DFT results

- MnF₂(100) covered by LaLuO₃(100): r2SCAN+rVV10 with HSE06 band edges valence offset (film less substrate) 0.0927 eV, conduction offset (film less substrate) 1.83 eV
- Pa-3 RuSe2(100) on Fm-3m NaBr(100): r2SCAN+rVV10 with HSE06 band edges valence offset (film less substrate) 1.79 eV, conduction offset (film less substrate) -2.32 eV
- Bi₂O₂Se(101) covered by tetragonal PbTiO₃(100): r2SCAN+rVV10 with HSE06 band edges valence offset (film less substrate) -0.340 eV, conduction offset (film less substrate) 1.57 eV
- Si(110) covered by LaSF(001), lattice match 2: r2SCAN+rVV10 with HSE06 band edges valence offset (film less substrate) -2.15 eV, conduction offset (film less substrate) -0.913 eV